Ru6Co4CuNi [P3m1] by DFT-PBEsol -> density of states within about 0.4 eV of the Fermi level 0.952 states/eV per atom, spin polarisation near the Fermi level -25.28 %, largest spin moment on one atom 1.756 μB
MgAl3 [I4/mmm], on the lattice of VAl3 by PET-OMat-S (machine-learned potential) -> shear modulus (Hill average) 52.52 GPa, Young's modulus (Hill average) 139.0 GPa, elastic constant C11 202.7 GPa, elastic constant C12 143.4 GPa, elastic constant C13 83.49 GPa, elastic constant C33 175.8 GPa